compound & space group & system & functional & remark & magnetization M [Bohr magnetons per atom] & experiment \\
\hline
vanadium(IV) selenide & P-3m1 & two-dimensional crystal, 4-layer stack & PBE+D3(BJ) & not the ground state & 0.12 & - \\
Na2CoFeF6 & C2/m & (110) slab, d_slab = 8.9 Å & r2SCAN & - & 0.70 & - \\
MgCuZnO3 & P3m1 & (11-20) slab, d_slab = 9.6 Å & PBEsol & - & 0.13 & - \\
CrGaS2Br2 & Pmm2 & - & PBEsol & - & 0.50 & - \\
Fe2PtNi & Pmmm & - & optB88-vdW & - & 1.61 & - \\
CdI2-type vanadium(IV) telluride & - & two-dimensional crystal, 5-layer stack & optB86b-vdW & - & 0.18 & - \\
TiVO4 & Pmn21 & (100) slab, d_slab = 7.3 Å & r2SCAN & - & 0.10 & - \\
MnCoSb4 & P2/m & (110) slab, d_slab = 8.6 Å & PBEsol & - & 0.41 & - \\
chromium diselenide & - & two-dimensional crystal & LDA & - & 0.72 & - \\
Fe2CoNi & Pmmm & (110) surface, 6.1 Å film & PBEsol & - & 1.91 & - \\
Rb2ZnNiCl6 & P-3m1 & - & optB88-vdW & - & 0.20 & - \\
NiPdMn2 & I4/mmm & - & PBE & not the ground state & 2.18 & - \\
CoNi & R-3m & (11-20) surface, 3.7 Å film & r2SCAN+rVV10 & - & 1.37 & - \\
PtFe3 & - & (111) thin film, around 8 angstroms thick, outermost platinum swapped out for gold & r2SCAN & - & 2.25 & - \\
ThCo2Sn2 & P4/nmm & (100) slab, d_slab = 4.4 Å & PBEsol & - & 0.03 & - \\
dimanganese arsenide & - & (100) thin film, around 7 angstroms thick, outermost manganese swapped out for copper & PBE & - & 1.31 & - \\
B2 VFe & - & (110) slab, d_slab = 8.0 Å & PBEsol & - & 0.06 & - \\
ordered FePS1.5Se1.5 & Cm & - & rVV10 & - & 0.74 & - \\
Ba2NbRuO6 & Fm-3m & - & HSE06 & - & 0.10 & - \\
NiAs-type chromium monoantimonide & - & (11-20) slab, d_slab = 6.0 Å & r2SCAN & - & 1.59 & - \\
VB & - & (110) film, about 8 Å thick, with Hf for the outermost V & PBE & - & 0.05 & - \\
VSnSe3S & - & two-dimensional crystal & PBE & - & 0.12 & - \\
VAsBr & P3m1 & two-dimensional crystal, 1-layer slab & PBE+D2 & - & 0.33 & - \\
vanadium(IV) oxide & - & (100) thin film, around 11 Å in thickness & HSE06+D3(BJ)-ATM & - & 0.33 & - \\
HfTaCrN3 & Imm2 & (010) slab, d_slab = 4.4 Å & PBEsol & - & 0.41 & - \\
face-centered cubic cobalt metal & - & - & PBE & - & 1.68 & saturation moment per atom 1.7 μB (fcc, approximate value) \\
CoPdNi & P3m1 & - & PBE & - & 0.91 & - \\
diiron trioxide & R-3c & (0001) slab, d_slab = 6.6 Å & PBEsol & - & 0.93 & - \\
K2NiF4-type Sr2CrO4 & - & (001) slab, d_slab = 6.3 Å & PBE & - & 0.29 & - \\
FeCoB2 & Pmn21 & (100) slab, d_slab = 6.0 Å & PBEsol & - & 0.30 & - \\
Sb2ScFeO6 & R3m & - & HSE06 & not the ground state & 0.50 & - \\
Mn2CoPd & P4/mmm & (110) surface, 8.3 Å film & r2SCAN & - & 2.42 & - \\